Computed values

compound, system, method, remark, "E_f/adsorbate (mean) at 0.6 per nm², gas references CH4, NH3 and H2 [eV]", "E_f/adsorbate (mean) at 1.2 per nm², gas references CH4, NH3 and H2 [eV]", "E_f/adsorbate (mean) at 1.8 per nm², gas references CH4, NH3 and H2 [eV]", "E_f/adsorbate (mean) at 2.4 per nm², gas references CH4, NH3 and H2 [eV]", "E_f/adsorbate (mean) at 3.0 per nm², gas references CH4, NH3 and H2 [eV]", "E_f/adsorbate (mean) at 3.6 per nm², gas references CH4, NH3 and H2 [eV]"
an adlayer of (CH3)3CN on Mo(321), 1.67 nm² cell, rev-vdW-DF2, not checked against measurements, 0.83, 0.81, 0.83, 0.83, 0.93, 1.02